Simulation summary

With DFT (r2SCAN), we obtain for the (10-10) surface of LaInTeO6 in P312 (ending in In over 2 O, from the bulk band edges) an ionization energy of 6.56 eV. In the lab, BaSnO3 (Pm-3m) shows an ionisation energy of 7.01 eV. Calculations on a (100)-oriented cubic barium stannate surface in Pm-3m, #221 (SnO2 termination above BaO, from the bulk band edges) with DFT (r2SCAN) yield an ionization energy of 6.01 eV. With DFT (r2SCAN), we obtain for a (001)-oriented ordered CuAlSe0.5S1.5 surface in C2, #5 (S termination above Al, from the bulk band edges) an ionization energy of 5.72 eV. With hybrid DFT (HSE06), we obtain for the (001) surface of BiCuW2O8 in P-1 (ending in half a plane of Bi over O, from the bulk band edges) an ionization energy of 5.26 eV. With r2SCAN+U, we obtain for the (101) face of zinc nickel oxide ZnNi4O5 in C2/m, #12 (ZnNi4O5 termination above ZnNi4O5, from the bulk band edges) an ionization energy of 5.11 eV. With r2SCAN+U, we obtain for the (10-11) face of scandium molybdenum oxide Sc3MoO6 in R-3, #148 (a half-occupied layer of Mo termination above O, from the bulk band edges) an ionization energy of 5.01 eV. Calculations on the (101) face of indium tin sulfide In2Sn3S7 in P21/m, #11 (Sn termination above S, from the bulk band edges) with hybrid DFT (HSE06) yield an ionization energy of 5.94 eV. With hybrid DFT (HSE06), we obtain for the (001) face of silver cobalt platinum oxide AgCoPtO4 in Imma, #74 (a half-occupied layer of Ag termination above 2 O, from the bulk band edges) an ionization energy of 6.46 eV. With hybrid DFT (HSE06), we obtain for the (11-20) surface of SrAlSiH in P3m1 (ending in SrAlSiH over SrAlSiH, from the bulk band edges) an ionization energy of 4.28 eV. Calculations on a (10-10)-oriented swedenborgite Be4NaO7Sb surface (a half-occupied layer of O termination above NaBeSbO, from the bulk band edges) with hybrid DFT (HSE06) yield an ionization energy of 8.19 eV. With hybrid DFT (HSE06), we obtain for a (010)-oriented KDy(SO4)2·H2O surface in P21/c, #14 (OH termination above OH and O, from the bulk band edges) (remark: 4f levels left out) an ionization energy of 8.83 eV. With DFT (r2SCAN), we obtain for the (101) face of strontium gallium arsenide SrGa2As2 in P2/m, #10 (Sr termination above Ga, from the bulk band edges) an ionization energy of 2.89 eV. Calculations on the (10-11) surface of Ag2PtF6 in R-3 (ending in F over Ag, from the bulk band edges) with r2SCAN+rVV10 yield an ionization energy of 7.00 eV. With r2SCAN+rVV10, we obtain for a (10-1)-oriented ClH2O2Tm surface in P21/m, #11 (O termination above H, from the bulk band edges) (remark: 4f levels left out) an ionization energy of 6.71 eV. Calculations on a (201)-oriented Al4P6S18 surface in C2, #5 (2 S (out of 3 S) termination above P, 3 S, Al, S (out of 3 S) and P, from the bulk band edges) with r2SCAN+rVV10 yield an ionization energy of 6.71 eV. With r2SCAN+rVV10, we obtain for the (101) face of cesium tetrathiotungstate (Cs2WS4) in Pnma, #62 (2 S termination above Cs, from the bulk band edges) an ionization energy of 5.67 eV. Calculations on a (101)-oriented Gd2S3-type yttrium oxide surface (Y termination above O, from the bulk band edges) with hybrid DFT (HSE06) yield an ionization energy of 5.33 eV. Calculations on a (10-1)-oriented CsO12P4Tb surface in P21, #4 (a half-occupied layer of O termination above 2 O, a half-occupied layer of O and TbP, from the bulk band edges) with DFT (r2SCAN) (remark: 4f levels left out) yield an ionization energy of 8.45 eV. Calculations on a (110)-oriented C9H7BrCuN3O2 surface in P-1, #2 (CuH termination above H, from the bulk band edges) with hybrid DFT (HSE06) yield an ionization energy of 5.45 eV. Calculations on the (01-11) face of barium hafnium titanium oxide Ba3Hf2TiO9 in P-3m1, #164 (Hf2TiO6 termination above Ba3O3, from the bulk band edges) with hybrid DFT (HSE06) yield an ionization energy of 6.86 eV. Calculations on a (100)-oriented K2O19Si8Zn2 surface in C2, #5 (O termination above ZnSiO, from the bulk band edges) with DFT (r2SCAN) yield an ionization energy of 6.68 eV. With hybrid DFT (HSE06), we obtain for the (001) face of rubidium tungstate (Rb2WO4) in C2/m, #12 (O termination above O and Rb, from the bulk band edges) an ionization energy of 7.53 eV. With hybrid DFT (HSE06), we obtain for a (001)-oriented GeLi2O4Rb2 surface in P-1, #2 (Rb termination above O, from the bulk band edges) an ionization energy of 4.45 eV. With hybrid DFT (HSE06), we obtain for a (110)-oriented spinel magnesium gallate surface in Fd-3m, #227 (a half-occupied layer of Ga termination above O, from the bulk band edges) an ionization energy of 7.74 eV.